Computed values

## Σ35 (513)[11-2] symmetric tilt grain boundary in fcc Cu, elongated normal to the grain boundary at 0 K with transverse dimensions constrained, 40-site bicrystal of least width 4.4 Å, boundaries separated by 12 Å, 450 eV plane-wave cutoff, strain based on the clean bicrystal's length, positive values tensile
RPBE results
remark: not fully relaxed
axial stress at an applied strain of 21%: 9.6 GPa

## Bi substituting for Al at the Σ9 (221)[1-10] symmetric tilt grain boundary in fcc Al, one Bi atom per 0.48 nm² of boundary, pulled along its normal at 0 K with the lateral lattice held, 80-site bicrystal 5.6 Å across at its narrowest with boundaries 14 Å apart, strain counted from the clean bicrystal's length, tension positive
RPBE results
remark: a rearranged structure's, as it has already given way in part
axial stress at an applied strain of 6%: 2.7 GPa
axial stress at an applied strain of 9%: 4.7 GPa
axial stress at an applied strain of 12%: 6.1 GPa
axial stress at an applied strain of 15%: 7.0 GPa
axial stress at an applied strain of 16.5%: 7.3 GPa
axial stress at an applied strain of 17.25%: 6.1 GPa